DFT results

| compound | system | theory | Bader charge of the reacting Mo atom at the transition state [e] | Bader charge of the reacting Al atom at the transition state [e] | Bader charge of the reacting C atom at the transition state [e] |
|---|---|---|---|---|---|
| bare molybdenum(110) | reaction Al(iBu)3 → Al(iBu)2* + iBu* (Al(iBu)3 = triisobutylaluminium), 1.54 nm² supercell | r2SCAN+rVV10 | 0.08 | 1.86 | -0.49 |